DFT results

Within r²SCAN+rVV10, polar orthorhombic (Pca21) ZrO2 with Mg on 3.12% of the cation sites and compensating vacancies on 1.56% of the O sites (clamped to the polar phase's (111) plane at 0% biaxial strain, in its own lowest orientation, one quasi-random Zr31MgO63 cell) is found to have an effective coordination number of Mg of 5.5, a mean bond length of Mg of 2.106 Å, an effective coordination number of Zr of 6.7, a mean bond length of Zr of 2.143 Å, an effective coordination number of O of 3.4 and a mean bond length of O of 2.142 Å.
Within r²SCAN+rVV10, charge-compensated Mg-doped tetragonal Hf<sub>0.5</sub>Zr<sub>0.5</sub>O<sub>2</sub> (P42/nmc) with Mg on 3.12% of cation sites and vacancies on 1.56% of O sites (epitaxial constraint: polar phase (111), biaxial strain +3%, orientation of lowest energy for this phase, 1 SQS, Zr<sub>16</sub>Hf<sub>15</sub>MgO<sub>63</sub>) (remark: the tetragonal cell is distorted, and is tetragonal only on average) is found to have an effective coordination number of Mg of 4.6, a mean bond length of Mg of 2.052 Å, an effective coordination number of Hf of 6.4, a mean bond length of Hf of 2.129 Å, an effective coordination number of Zr of 6.3 and a mean bond length of Zr of 2.144 Å.